## romarchite (SnO), P on the Sn site (P_Sn)
r2SCAN+rVV10 results
distance from the P atom to its nearest neighbour, O (charge +1): 1.63 Å
displacement of the P atom from the lattice site (charge +1): 0.61 Å